initially bare β-Si3N4(10-10), then modified (added HF: 0.8 per nm²), recoil ejection of SiF from the surface, SiF with 3 Si-N bonds to the surface given 15.37 eV of translational energy straight out along the normal, its Si starting 1.58 Å under the highest atom, single run in a 1.32 nm² cell at 0 K by r²SCAN molecular dynamics -> net potential-energy increase ΔE$_{p}$ after 96.31 fs 12.04 eV
O vacancy with 2 F atoms added near the interface between Al$_{2}$O$_{3}$ and Si(001), located 0.2 Å into the amorphous Al$_{2}$O$_{3}$ film from interface 1, the upper (001) silicon surface by hybrid DFT (HSE06) (remark: one site in one model; not checked against measurements) -> passivation energy E$_{pass}$ vs. molecular F$_{2}$ (E$_{F}$ = E$_{v}$ + E$_{g}$/2 of Si, exothermic if negative) -7.83 eV, passivation reaction energy (negative if exothermic) from 2 HF, releasing H2 (Fermi level at mid-gap of Si) -2.02 eV